{"compound": "reaction Co(acac)* → Co(CH3C(O)CHC(CH2)O)* + H* on Co(0001)", "system": "acac: acetylacetonate", "method": "harmonic transition-state theory on RPBE//rev-vdW-DF2", "log10 of the forward rate constant in s⁻¹ (200 °C)": 10.4, "log10 of the forward rate constant in s⁻¹ (300 °C)": 10.9, "log10 of the forward rate constant in s⁻¹ (400 °C)": 11.2, "log10 of the backward rate constant in s⁻¹ (300 °C, per site at unit coverages)": 9.5}
{"compound": "Ti(NH3)Cl(a) → TiCl(a) + NH3(a), TiN(100), N/Ti termination", "method": "rev-vdW-DF2", "Ti-N distance in the transition state (breaking bond) [Å]": 2.68, "magnitude of the transition state's imaginary frequency (rigid slab) [cm-1]": 114, "net Bader charge on the adsorbate in the transition state [e]": 0.21, "zero-point correction to the forward barrier [eV]": -0.02}
{"compound": "aqueous oxidation of the Si-H bond of Si(SiH3)(NH2)(OH)-H (a cluster model of silicon with nitrogen) by H2O2", "system": "3 further explicit waters, etchant at 1 mol/L, multistep oxidation", "method": "LC-ωPBE-D3(BJ)/SMD//B3LYP-D4", "remark": "this method missed its lab check; the change with temperature is unreliable; probably overstates the barrier, as another protonated group would leave first", "log10 of the Eyring rate per bond in s⁻¹ (80 °C, 1 mol/L of etchant)": -3.1}
{"compound": "reaction Ni(CH3CH(CH2)CH3)Cl* + H* → NiCl* + CH3CH(CH3)CH3* on Al/Ni-terminated NiAl(110)", "method": "harmonic transition-state theory on rev-vdW-DF2", "remark": "this method missed its lab check on barriers", "log10 of the forward rate constant in s⁻¹ (200 °C, per site at unit coverages)": 8.6, "log10 of the forward rate constant in s⁻¹ (300 °C, per site at unit coverages)": 9.4, "log10 of the forward rate constant in s⁻¹ (400 °C, per site at unit coverages)": 9.9, "log10 of the backward rate constant in s⁻¹ (300 °C, per site at unit coverages)": 7.4}
{"compound": "the reaction HCN* → CN* + H* on Si-terminated TiSi(210) (axes b < c < a)", "method": "rev-vdW-DF2", "remark": "not checked against measurements", "reaction energy (each species adsorbed separately) [eV]": 0.28}
{"compound": "β-Si3N4(0001) with 6.0 NH2 and 6.0 NH per nm²", "system": "band of the N-H stretch of weakly hydrogen-bonded NH bonded to two Si (one mode per cell) at the reacting site before the step N-H* + SiMe2(NMe2)2 → N-SiMe2(NMe2)* + HNMe2, 1.5 nm² cell", "method": "rev-vdW-DF2", "remark": "not checked against measurements", "infrared intensity (per cell, field normal to the surface) [km/mol]": 12}
{"compound": "Ru", "space_group": "P63/mmc", "system": "Co impurity", "method": "PBEsol on r2SCAN geometries", "remark": "the same calculation in r2SCAN missed its lab check on differences between solutes", "equilibrium activation energy of diffusion by vacancies, from its most stable site [eV]": 5.06}
{"compound": "gas-phase reaction SiCl3(CH2CH2CH3) + Si(O)(OSiH3)3 → SiCl3(CH2CH2CH2) + Si(OH)(OSiH3)3", "system": "second reactant: a molecular model of a non-bridging oxygen, which is an Si-O radical; surface modeled: silica", "method": "transition-state theory with Eckart tunneling on ωB97M-V//ωB97X-D3(BJ)", "remark": "not checked against measurements; overstated, as the saddle lies below the reactants", "log10 of the reaction probability per collision (100 °C, high-pressure limit)": -5.6, "log10 of the reaction probability per collision (200 °C, high-pressure limit)": -6.2, "log10 of the reaction probability per collision (300 °C, high-pressure limit)": -6.5, "log10 of the reaction probability per collision (400 °C, high-pressure limit)": -6.7}